r2SCAN+D3(BJ)-ATM predicts that La₂Y₄Sn₃O₂ [I4/mmm] (remark: doubtful: the average over energy may be far from the value at the Fermi level itself, and can even change the other way) has an electronic density of states near the Fermi level (within about 0.4 eV) of 0.518 states/eV per atom.
DFT-PBEsol gives ScCo₄Sb₂ [P4₂/mnm] an electronic density of states near the Fermi level (within about 0.4 eV) of 1.209 states/eV per atom, a spin polarization P close to the Fermi level of -22.97 % and a largest local magnetic moment (spin contribution) of 0.765 μ_B.
BLYP predicts that Ca9Bi3N2 [P-3m1] has an electronic density of states near the Fermi level (within about 0.4 eV) of 0.430 states/eV per atom.
vdW-DF3-opt2 predicts that Ti₄C₃O [Cmmm] has an electronic density of states near the Fermi level (within about 0.4 eV) of 0.329 states/eV per atom.